When Mn substituting for Sn in kesterite Cu2ZnSnSe4 in I-4 (1 in 4) is calculated with N12, the total spin moment per cell is 3 μ_B and the largest local magnetic moment (spin contribution) is 3.224 μ_B.